First-principles data

At the HISS level, a vacancy of O in alpha-quartz SiO2 (P3221) (net spin 0 μB at charge +2 and 1 μB at charge +1) (remark: one charge is never the lowest (negative U)) shows a configuration coordinate displacement ΔQ for the +2/+1 transition of 4.21 amu^½ Å and a max. atomic displacement, +2/+1 of 0.63 Å.
At the r2SCAN level, substitutional N on the O site (NO) in monoclinic HfO2 (O site with CN = 3, net defect charge -1 e) shows a nearest-neighbor N–O distance of 2.59 Å, a bond-stretching force constant k between N and its nearest O neighbor of 5.1 eV/Å², a N–O distance to the 2nd nearest O atom of 2.61 Å and a N–O stretching force constant for the 2nd nearest O atom of 5.0 eV/Å².